Calculations on Yb_Al at the 180° (11-20) domain wall in wurtzite AlN (armchair polarity inversion boundary, 0 charge state, one defect for every 107 Å² of boundary) with PBEsol on r2SCAN+rVV10 geometries (remark: not checked against measurements) yield an Eb to the domain wall (positive if attractive) of 0.022 eV and an absolute value of the defect energy difference between the two domains of 0.000 eV.

Calculations on H⁺ bonded to N at the 180° (10-10) domain wall in wurtzite GaN (IDB* (zigzag) domain wall, total defect charge q = +1, one per 99 Å² of wall area) with r2SCAN on r2SCAN+rVV10 geometries (remark: not checked against measurements; uncorrected for its images' field, which can attract the wall) yield an Eb to the domain wall (positive if attractive) of 0.547 eV and an absolute value of the defect energy difference between the two domains of 0.000 eV.

With r2SCAN+rVV10, we obtain for La_Ga at the 180° (10-10) domain wall in wurtzite GaN (IDB* (zigzag) domain wall, total defect charge q = 0, one per 99 Å² of wall area) (remark: not checked against measurements) an Eb to the domain wall (positive if attractive) of 0.147 eV and an absolute value of the defect energy difference between the two domains of 0.000 eV.

With LDA on r2SCAN+rVV10 geometries, we obtain for Ca substituting for Hf at the 180° domain wall on (010) in ferroelectric orthorhombic (Pca2_1) Hf0.5Zr0.5O2 (with tetragonal displacements inverted across the wall and no slip of the polar layers, giving local Pbca order, alternating cation planes normal to c, charge state -2, defect occupying (0, 0, 0) in reduced coordinates of the nonpolar parent, 53 Å² of wall per defect) (remark: not checked against measurements; uncorrected for its images' field, which can attract the wall) an Eb to the domain wall (positive if attractive) of 0.060 eV and an absolute value of the defect energy difference between the two domains of 0.001 eV.

Calculations on Hf substituting for Zr at the 180° domain wall on (110) in ferroelectric orthorhombic (Pca2_1) Hf0.5Zr0.5O2 (with the tetragonal pattern reversed and the polar layers in register, cations ordered in planes that alternate along c, charge 0, defect at (0, 0.5, 0.5) of the non-polar parent's cell, one defect per 74 Å² of wall) with LDA on r2SCAN+rVV10 geometries (remark: not checked against measurements) yield an Eb to the domain wall (positive if attractive) of 0.006 eV and an absolute value of the defect energy difference between the two domains of 0.000 eV.

Calculations on Ta in place of Al at the 180° domain wall on (21-30) in wurtzite AlN (an IDB* with a kink every 2½ cells, whose step moves those kinks, charge +2, one defect per 82 Å² of wall) with PBEsol on r2SCAN+rVV10 geometries (remark: not checked against measurements; uncorrected for its images' field, which can attract the wall) yield an Eb to the domain wall (positive if attractive) of 0.107 eV and an absolute value of the defect energy difference between the two domains of 0.000 eV.

Calculations on a N vacancy at the 180° domain wall on (10-10) in wurtzite AlN (IDB* (zigzag) domain wall, total defect charge q = +1, one per 185 Å² of wall area) with PBEsol on r2SCAN+rVV10 geometries (remark: not checked against measurements; uncorrected for its images' field, which can attract the wall) yield an Eb to the domain wall (positive if attractive) of 0.204 eV and an absolute value of the defect energy difference between the two domains of 0.000 eV.

Calculations on Sn in place of Nb at the 180° domain wall on (11-20) in R3c LiNbO3 (the Y wall, charge -1, defect at (0.5, 0.5, 0.5) of the non-polar parent's rhombohedral cell, one defect per 82 Å² of wall) with PBEsol on r2SCAN+rVV10 geometries (remark: not checked against measurements; uncorrected for its images' field, which can attract the wall) yield an Eb to the domain wall (positive if attractive) of 0.138 eV and an absolute value of the defect energy difference between the two domains of 0.001 eV.

With r2SCAN+rVV10, we obtain for a vacancy on the O sublattice at the 180° ferroelectric domain wall on (010) in polar orthorhombic (Pca2₁) ZrO2 (reversal of the tetragonal pattern with no offset of the polar layers, giving a local Pbca motif, 0 charge state, defect at (0.25, 0.75, 0.25) referred to the nonpolar parent lattice, oxygen site with 3-fold coordination, wall coverage of one defect per 54 Å²) (remark: not checked against measurements) an Eb to the domain wall (positive if attractive) of 0.015 eV and an absolute value of the defect energy difference between the two domains of 0.001 eV.

With PBEsol on r2SCAN+rVV10 geometries, we obtain for La in place of Hf at the head-to-tail 90° domain wall on (011) in polar orthorhombic (Pca21) HfO2 (a twin that exchanges b and c, by the operation (a,c,b), charge -1, defect at (0.5, 0.5, 0) of the non-polar parent's cell, one defect per 74 Å² of wall) (remark: not checked against measurements; the two domains differ here, though by symmetry they shouldn't; the periodic cell distorts the wall's potential step; the wall slides freely from some places; uncorrected for its images' field, which can attract the wall) an Eb to the domain wall (positive if attractive) of 0.378 eV.

With PBEsol on r2SCAN+rVV10 geometries, we obtain for Co_Zn at the 180° (21-30) domain wall in wurtzite ZnO (kinked IDB*, kink spacing 2½ cells, migrating by kink motion, charge state 0, one defect per 89 Å² of wall) (remark: not checked against measurements; one structure has almost no gap) an Eb to the domain wall (positive if attractive) of 0.023 eV and an absolute value of the defect energy difference between the two domains of 0.000 eV.

Calculations on H⁺ bound to O at the 180° (110) domain wall in orthorhombic Pca2_1 HfO2 (with the tetragonal pattern reversed and the polar layers in register, charge +1, defect at (0.25, 0.75, 0.25) of the non-polar parent's cell, 3-fold O site, one defect per 73 Å² of wall) with PBEsol on r2SCAN+rVV10 geometries (remark: not checked against measurements; uncorrected for its images' field, which can attract the wall) yield an Eb to the domain wall (positive if attractive) of 0.153 eV and an absolute value of the defect energy difference between the two domains of 0.000 eV.

Calculations on In in place of Al at the 180° domain wall on (21-30) in wurtzite AlN (an IDB* with a kink every 2½ cells, whose step moves those kinks, charge 0, one defect per 82 Å² of wall) with r2SCAN+rVV10 (remark: not checked against measurements) yield an Eb to the domain wall (positive if attractive) of 0.022 eV and an absolute value of the defect energy difference between the two domains of 0.000 eV.

Calculations on a vacancy of Ba paired with a vacancy of O at the 180° domain wall on (100) in tetragonal BaTiO3 (with a and b clamped to SrTiO3, charge 0, defect at (0, 0, 0) and (-0.5, -0.5, 0) of the non-polar parent's cell, one defect per 65 Å² of wall) with r2SCAN+rVV10 (remark: not checked against measurements; the defect partly reverses its neighbours) yield an Eb to the domain wall (positive if attractive) of 0.051 eV and an absolute value of the defect energy difference between the two domains of 0.000 eV.

With PBEsol on r2SCAN+rVV10 geometries, we obtain for Gd_Al at the 180° (10-10) domain wall in wurtzite AlN (IDB* (zigzag) domain wall, total defect charge q = 0, one per 93 Å² of wall area) (remark: not checked against measurements) an Eb to the domain wall (positive if attractive) of 0.027 eV and an absolute value of the defect energy difference between the two domains of 0.000 eV.

With r2SCAN+rVV10, we obtain for Sc in place of Al paired with O in place of N at the 180° domain wall on (10-10) in wurtzite AlN (the zigzag inversion boundary IDB*, charge +1, defect at (0.333, 0.667, 0) and (0.333, 0.667, -0.5) of the non-polar parent's cell, one defect per 93 Å² of wall) (remark: not checked against measurements; uncorrected for its images' field, which can attract the wall) an Eb to the domain wall (positive if attractive) of 0.047 eV and an absolute value of the defect energy difference between the two domains of 0.293 eV.

With r2SCAN on r2SCAN+rVV10 geometries, we obtain for Al in place of Zr paired with a vacancy of O at the 180° domain wall on (010) in polar orthorhombic (Pca21) ZrO2 (with the tetragonal pattern reversed and the polar layers in register, which is locally Pbca, charge +1, defect at (0, 0, 0) and (0.25, -0.25, -0.25) of the non-polar parent's cell, 3-fold O site, one defect per 54 Å² of wall) (remark: not checked against measurements; the defect partly reverses its neighbours; uncorrected for its images' field, which can attract the wall) an Eb to the domain wall (positive if attractive) of -0.005 eV and an absolute value of the defect energy difference between the two domains of 0.432 eV.

With HSE06 on r2SCAN+rVV10 geometries, we obtain for Y substituting for Hf at the 180° domain wall on (010) in ferroelectric orthorhombic (Pca2_1) Hf0.5Zr0.5O2 (wall preserving the tetragonal pattern and polar-layer registry, alternating cation layers stacked along c, defect of charge -1 at (0, 0, 0) in the nonpolar parent cell, one per 53 Å² of wall) (remark: not checked against measurements; the wall is held partway through a step, so it depends on the defects' spacing; uncorrected for its images' field, which can attract the wall) an Eb to the domain wall (positive if attractive) of 0.081 eV.

Calculations on Si in place of Ga at the 180° domain wall on (21-30) in wurtzite GaN (an IDB* with a kink every 2½ cells, whose step moves those kinks, charge +1, one defect per 87 Å² of wall) with r2SCAN on r2SCAN+rVV10 geometries (remark: not checked against measurements; uncorrected for its images' field, which can attract the wall) yield an Eb to the domain wall (positive if attractive) of 0.188 eV and an absolute value of the defect energy difference between the two domains of 0.000 eV.

With PBEsol on r2SCAN+rVV10 geometries, we obtain for Sc_Ga–V_N complex at the 180° (21-30) domain wall in wurtzite GaN (IDB* with kinks 2.5 u.c. apart, migration step = shift of the existing kinks, q = +1, r1 = (0.333, 0.667, 0), r2 = (0.333, 0.667, -0.5) (fractional, nonpolar parent cell), A_wall = 87 Å² per defect) (remark: not checked against measurements; uncorrected for its images' field, which can attract the wall) an Eb to the domain wall (positive if attractive) of 0.410 eV and an absolute value of the defect energy difference between the two domains of 0.029 eV.

With HSE06 on r2SCAN+rVV10 geometries, we obtain for a vacancy of Pb paired with a vacancy of O at the 180° domain wall on (100) in tetragonal PbTiO3 (with a and b clamped to SrTiO3, charge 0, defect at (0, 0, 0) and (-0.5, -0.5, 0) of the non-polar parent's cell, one defect per 65 Å² of wall) (remark: not checked against measurements; the defect partly reverses its neighbours) an Eb to the domain wall (positive if attractive) of 0.497 eV and an absolute value of the defect energy difference between the two domains of 0.002 eV.

With PBEsol on r2SCAN+rVV10 geometries, we obtain for Sc in place of Al at the 180° domain wall on (10-10) in wurtzite AlN (the zigzag inversion boundary IDB*, at +2% biaxial strain across the polar axis, charge 0, one defect per 93 Å² of wall) (remark: not checked against measurements) an Eb to the domain wall (positive if attractive) of 0.134 eV and an absolute value of the defect energy difference between the two domains of 0.000 eV.

Calculations on Si substituting for Hf at the 180° domain wall on (010) in ferroelectric orthorhombic (Pca2_1) HfO2 (wall without tetragonal-mode reversal or polar-layer shift, one q = 0 defect per 53 Å² of wall, located at (0, 0, 0) in the non-polar parent cell) with PBEsol on r2SCAN+rVV10 geometries (remark: not checked against measurements; the wall slides freely from some places; the wall is held partway through a step, so it depends on the defects' spacing) yield an Eb to the domain wall (positive if attractive) of 0.774 eV.

With r2SCAN on r2SCAN+rVV10 geometries, we obtain for N substituting for O at the 180° domain wall on (010) in ferroelectric orthorhombic (Pca2_1) Hf0.5Zr0.5O2 (with the tetragonal pattern reversed and the polar layers in register, which is locally Pbca, cations ordered in planes that alternate along c, charge -1, defect at (0.25, 0.25, 0.25) of the non-polar parent's cell, 4-fold O site, one defect per 53 Å² of wall) (remark: not checked against measurements; uncorrected for its images' field, which can attract the wall) an Eb to the domain wall (positive if attractive) of 0.014 eV and an absolute value of the defect energy difference between the two domains of 0.005 eV.

With r2SCAN+rVV10, we obtain for La substituting for Zr at the 180° domain wall on (100) in ferroelectric orthorhombic (Pca2_1) ZrO2 (wall without tetragonal-mode reversal or polar-layer shift, one q = -1 defect per 51 Å² of wall, located at (0, 0, 0) in the non-polar parent cell) (remark: not checked against measurements; the wall slides freely from some places; the fixed cell favours places midway through a step; uncorrected for its images' field, which can attract the wall) an Eb to the domain wall (positive if attractive) of 0.154 eV.

With PBEsol on r2SCAN+rVV10 geometries, we obtain for yttrium substituted for hafnium at the head-to-tail 90° domain wall on the (011) plane of HfO2 (space group Pca2_1) (b–c exchange twin via (a,c,b), q = -1, defect at x = 0.5, y = 0.5, z = 0 in the non-polar parent cell, areal defect density on the wall 1/(74 Å²)) (remark: not checked against measurements; the periodic cell distorts the wall's potential step; the wall slides freely from some places; uncorrected for its images' field, which can attract the wall) an Eb to the domain wall (positive if attractive) of 0.088 eV.

Calculations on a vacancy on the O sublattice at the 180° ferroelectric domain wall on (100) in polar orthorhombic (Pca2₁) HfO2 (same tetragonal distortion in both domains, no polar-layer offset, q = +2, defect at nonpolar parent coordinates (0.25, 0.25, 0.25), 4-coordinate O site, 51 Å² of DW per defect) with LDA on r2SCAN+rVV10 geometries (remark: not checked against measurements; the fixed cell favours places midway through a step; uncorrected for its images' field, which can attract the wall) yield an Eb to the domain wall (positive if attractive) of 0.293 eV.

With LDA on r2SCAN+rVV10 geometries, we obtain for B_Al at the 180° (10-10) domain wall in wurtzite AlN (IDB* (zigzag) domain wall, total defect charge q = 0, one per 185 Å² of wall area) (remark: not checked against measurements) an Eb to the domain wall (positive if attractive) of 0.146 eV and an absolute value of the defect energy difference between the two domains of 0.000 eV.

Calculations on La substituting for Hf at the 180° domain wall on (010) in ferroelectric orthorhombic (Pca2_1) Hf0.5Zr0.5O2 (with the tetragonal pattern reversed and the polar layers in register, which is locally Pbca, cations ordered in planes that alternate along c, at +1% biaxial strain across the polar axis, charge -1, defect at (0, 0, 0) of the non-polar parent's cell, one defect per 53 Å² of wall) with r2SCAN+rVV10 (remark: not checked against measurements; uncorrected for its images' field, which can attract the wall) yield an Eb to the domain wall (positive if attractive) of 0.089 eV and an absolute value of the defect energy difference between the two domains of 0.000 eV.

With r2SCAN+rVV10, we obtain for a vacancy of Li at the 180° domain wall on (11-20) in R3c LiTaO3 (on the Y wall with the defect in charge state -1 at (0.25, 0.25, 0.25) of the paraelectric parent's rhombohedral cell, one defect every 81 Å² of wall) (remark: not checked against measurements; uncorrected for its images' field, which can attract the wall) an Eb to the domain wall (positive if attractive) of 0.065 eV and an absolute value of the defect energy difference between the two domains of 0.000 eV.

With r2SCAN+rVV10, we obtain for Zr in place of Al at the 180° domain wall on (10-10) in wurtzite AlN (the zigzag inversion boundary IDB*, charge +1, one defect per 185 Å² of wall) (remark: not checked against measurements; uncorrected for its images' field, which can attract the wall) an Eb to the domain wall (positive if attractive) of 0.037 eV and an absolute value of the defect energy difference between the two domains of 0.000 eV.

With HSE06 on r2SCAN+rVV10 geometries, we obtain for Sr substituting for Hf at the 180° domain wall on (100) in ferroelectric orthorhombic (Pca2_1) HfO2 (wall without tetragonal-mode reversal or polar-layer shift, one q = -2 defect per 51 Å² of wall, located at (0, 0, 0) in the non-polar parent cell) (remark: not checked against measurements; the fixed cell favours places midway through a step; uncorrected for its images' field, which can attract the wall) an Eb to the domain wall (positive if attractive) of 0.163 eV.